Calculated properties

Cu$_{4}$GaFe$_{3}$S$_{8}$ (C2) was studied in PBEsol+DMFT (remark: not the ground state), where its maximum long-time d-shell magnetic moment in the paramagnetic phase equals 3.214 μ_B and its maximum short-time (τ = 0) d-shell moment equals 3.337 μ_B.